Calculated properties

formula  space group  functional  result
LiV3O8 (lithium trivanadate)  P21/m  DFT-r2SCAN  calculated density 3.55 g cm⁻³; formation energy with respect to competing phases -5 meV/atom; E_coh 5.70 eV per atom
Mg2 Mn3 O8  R-3m  r2SCAN+U  calculated density 4.29 g cm⁻³; formation energy with respect to competing phases -8 meV/atom
Ac2 Ca3 Si4  P21/c  DFT-r2SCAN  calculated density 4.60 g cm⁻³; formation energy with respect to competing phases -35 meV/atom; E_coh 4.24 eV per atom
Ge3 Mn2 Rh1  Cmmm  DFT-r2SCAN  calculated density 7.44 g cm⁻³; formation energy with respect to competing phases 122 meV/atom; E_coh 4.11 eV per atom; density of states at the Fermi level 0.36 per eV per atom
La6 N5  R-3m  r2SCAN+rVV10  calculated density 6.67 g cm⁻³; formation energy with respect to competing phases -3 meV/atom; E_coh 5.95 eV per atom; density of states at the Fermi level 0.31 per eV per atom
Ge1 Sc4 Se3  I4/mmm  DFT-r2SCAN  calculated density 4.95 g cm⁻³; formation energy with respect to competing phases -2 meV/atom; E_coh 5.11 eV per atom; density of states at the Fermi level 0.41 per eV per atom
Y2Zr2O7  Fd-3m  DFT-r2SCAN  calculated density 5.43 g cm⁻³; formation energy with respect to competing phases 54 meV/atom; E_coh 7.36 eV per atom
Ce5 Ga2 Ge1  I4/mcm  DFT-r2SCAN  calculated density 7.05 g cm⁻³; formation energy with respect to competing phases 13 meV/atom; E_coh 4.25 eV per atom; density of states at the Fermi level 1.22 per eV per atom
Al2SbAs  I-42d  r2SCAN+rVV10  calculated density 4.04 g cm⁻³; formation energy with respect to competing phases 18 meV/atom; E_coh 3.74 eV per atom
Br2 Pd1 Te1  P-1  r2SCAN+rVV10  calculated density 6.10 g cm⁻³; formation energy with respect to competing phases -5 meV/atom; E_coh 2.90 eV per atom
CrNbO4  C2/m  DFT-r2SCAN  calculated density 4.64 g cm⁻³; formation energy with respect to competing phases -17 meV/atom; E_coh 6.26 eV per atom
Nb2 Se1  P4/nmm  vdW-DF3-opt2  calculated density 7.80 g cm⁻³; formation energy with respect to competing phases 9 meV/atom; density of states at the Fermi level 0.65 per eV per atom